First-principles data

reaction cyclo[C(CH2CH3)CH2CH2CHCH]* → EtCpH* + H* on Ru(10-11), EtCpH: 1-ethylcyclopentadiene; rev-vdW-DF2 (remark: this method missed its lab check); intrinsic activation energy of the surface step, from the adsorbed reactant: 0.12 eV